{"formula": "lithium sodium silver sulfide Li2NaAgS2", "sg": "P-4m2", "xc": "GGA-PBEsol", "computed widest gap near the Fermi level [eV]": 1.581, "computed gap between filled and empty levels [eV]": 1.581}
{"formula": "Ge2NBr", "case": "sheet", "xc": "GGA-PBE", "electron affinity [eV]": 4.26}